[DFT-r2SCAN] CdSn6ZnO8 (space group Pm), neutral O vacancy (site 6 of 8), 32-atom cell: DOS within ~0.4 eV of EF = 0.109 states/eV per atom
[DFT-r2SCAN] PbInBa2P (space group P21/m): lattice constant a = 8.160 Å, b lattice parameter = 4.790 Å, lattice constant c = 10.15 Å, calculated density = 5.494 g/cm3, mean NN distance = 2.844 Å, ∠(a, c) of the conventional cell = 107.0 °
[DFT-r2SCAN] Pd2NiZn (space group Fm-3m), neutral Zn vacancy, 32-atom cell: avg. 1NN radial relaxation around the defect (+ outward, − inward) = -0.086 Å, largest displacement of a host atom = 0.086 Å
[DFT-PBEsol] Co6BPb2 (space group Fm-3m): heat of formation = 0.18 eV atom⁻¹